Computed values

[HSE06-D3(BJ)//r²SCAN+rVV10] low-cristobalite SiO2(101) carrying 4.9 single (Q³) SiOH groups per 100 Å², reaction Zn-O-H* + InMe3 → Zn-O-InMe2* + CH4 (next cycle's ligand exchange; following O-H* + ZnMe2 → O-ZnMe* + CH4 and then O-ZnMe* + H2O → O-Zn(OH)* + CH4; the grafted Zn is bonded to one O and one OH of the surface), 1.63 nm² surface cell (remark: other bonds change too): theoretical E_LUMO − E_HOMO of the thin slab after the step (surface states counted, any volatile product removed) = 5.95 eV, E_HOMO (slab, vs. vacuum, after reaction, any gas product removed) = -7.47 eV, vacuum-aligned lowest empty level of the slab after reaction and purge of any gaseous product = -1.52 eV
[HSE06-D3(BJ)//r²SCAN+rVV10] Si(100)-(2×1), with one H on each dimer atom, etch step (*Si)2(*SiH)Si• + CF4(g) → (*Si)2(*SiH)SiF + CF3(g) (the dangling bond taking F from CF4), 1.18 nm² cell (remark: its k-points omit Γ, so the gap may be too wide): theoretical E_gap (thin slab, incl. surface states, before reaction) = 1.47 eV, HOMO level of the slab before the etch step (E_vac = 0) = -5.29 eV, slab conduction band minimum (CBM) including surface states, relative to vacuum, before reaction = -3.82 eV, theoretical E_g of the thin slab at the TS, surface states included = 1.01 eV, theoretical post-step slab gap (thin slab, incl. surface states, free of gaseous products) = 2.09 eV, vacuum-aligned highest occupied level of the product slab, free of gaseous products = -5.70 eV
[HSE06-D3(BJ)//r²SCAN+rVV10] Ge(100)-(2×1):H with one H per dimer atom, etch step (*Ge)2(*GeH)Ge(CH3) + HCl(g) → (*Ge)2GeCl(CH3) + *GeH2 (HCl breaking the Ge-Ge dimer bond), 1.28 nm² supercell (remark: its k-points omit Γ, so the gap may be too wide): theoretical E_gap (thin slab, incl. surface states, before reaction) = 1.74 eV, HOMO level of the slab before the etch step (E_vac = 0) = -4.97 eV, slab conduction band minimum (CBM) including surface states, relative to vacuum, before reaction = -3.22 eV, theoretical E_g of the thin slab at the TS, surface states included = 1.73 eV, theoretical post-reaction thin-slab bandgap (products adsorbed, surface states included) = 1.86 eV